First-principles data

RPBE gives Al diffusion along the (20-21)[1-210] symmetric tilt grain boundary in hcp Ru (remark: the same calculation in r2SCAN missed its lab check) an Al_Ru–V_Ru pair migration barrier along [1-210] of 1.11 eV and an Al_Ru–V_Ru pair migration barrier along [10-1-4] of 2.46 eV.